compound, symmetry, case, functional, remark, tensile surface stress averaged over directions [N/m]
LiCa3OsO6, "R-3c, #167", "(01-12) slab, a half-occupied layer of LiCa termination above O", r2SCAN, -, 0.6
SrAg2Sn2, "I4/mmm, #139", "(101) slab, a half-occupied layer of Sr termination above Ag", r2SCAN, -, 0.3
BaHf2F11, "Ibam, #72", "(010) slab, F termination above 2 F", r2SCAN, -, 0.2
Ti4AlBi2, I4/mcm, "(100) surface, ending in half a plane of Bi over Ti, half a plane of Bi and Ti", r2SCAN, -, 0.5
CaIrIn4, "Pmma, #51", "(100) slab, a half-occupied layer of In termination above In and CaIrIn", r2SCAN, -, 0.3
Mg4ZrAg, "P4/mmm, #123", "(100) slab, a half-occupied layer of Mg2Ag termination above Mg2Zr", r2SCAN, -, 1.1
Sc6Sb5Se, C2/m, "(131) surface, ending in Sc6Sb5Se over Sc6Sb5Se", r2SCAN, -, 1.5
ZrTiN2, P4/mmm, "(100) surface, ending in half a plane of ZrN over TiN", r2SCAN, -, 1.8
ullmannite-type PdSbS, P213, "(210) surface, ending in S (out of Sb2S2) over half a plane of Pd, Sb2S (out of Sb2S2) and Pd", r2SCAN, -, 0.9
UPS, "P4/nmm, #129", "(001) slab, S termination above U", r2SCAN, -, 2.3
SrCo2As2, "I4/mmm, #139", "(101) slab, As termination above Co", r2SCAN, -, 0.3
Pb4Zr3TiO12, "I4mm, #107", "(100) slab, a half-occupied layer of Pb4O4 termination above Zr3TiO8", r2SCAN, -, 1.2
CaLaZn3, "Cmcm, #63", "(001) slab, CaLaZn3 termination above CaLaZn3", r2SCAN, -, 0.2
Cu5V2O10, "P2_1/c, #14", "(001) slab, Cu termination above 2 O, CuO and CuVO", r2SCAN, -, 0.2
Fe2AuAl3, P4/mmm, "(001) surface, ending in half a plane of Au over Al", r2SCAN, -, 2.1
Mg3Ru2, "P4_132, #213", "(110) slab, a half-occupied layer of Mg termination above Mg, 2 Mg and 2 Ru", r2SCAN, -, 1.2
Ti2Mo2C3, "C2/m, #12", "(100) slab, a half-occupied layer of C termination above TiMo", r2SCAN, -, 0.2
TiWCu, "P4/nmm, #129", "(101) slab, WCu termination above Ti", r2SCAN, -, 2.3
Nd4Ni3O8, "I4/mmm, #139", "(101) slab, a half-occupied layer of O termination above Nd, O, Nd, O and NiO", r²SCAN+U, 4f levels left out, 1.6
La2Rh3Ir, R-3m, "(0001) surface, ending in half a plane of Ir over La", r2SCAN, -, 2.6
C49 HfGe2, -, "(001) slab, HfGe2 termination above HfGe2", r2SCAN, -, 2.2
Hf2Te, "C2/m, #12", "(20-1) slab, Te termination above Hf and Hf", r2SCAN, -, -0.1
Zn2InGa2, "I4/mmm, #139", "(112) slab, Zn termination above InGa2", r2SCAN, -, 1.4
A15 Mo3Ge, "Pm-3n, #223", "(211) slab, Mo termination above MoGe", r2SCAN, -, 3.5
millerite (NiS), -, "(11-20) slab, S termination above Ni", r2SCAN, -, 0.5
In2GeSe, I-42d, "(110) surface, ending in In over GeSe", r²SCAN+rVV10, -, 0.5
MgZnTeSe, "R3m, #160", "(11-20) slab, MgZnTeSe termination above MgZnTeSe", r²SCAN+rVV10, -, 0.2
Ba5SrMg4, "P4/mmm, #123", "(101) slab, Mg termination above Ba and Mg", r2SCAN, -, 0.4
Rh5Al6, Immm, "(100) surface, ending in Rh5Al6 over Rh5Al6", r2SCAN, -, 2.1
SrPtIn2, "Cmcm, #63", "(010) slab, Sr termination above 2 In", r2SCAN, -, 0.6
MoAl3, C2/m, "(312) surface, ending in MoAl3 over MoAl3", r2SCAN, -, 1.9
Heusler TmAu2In, -, "(111) slab, a half-occupied layer of In termination above Au", r2SCAN, -, 1.3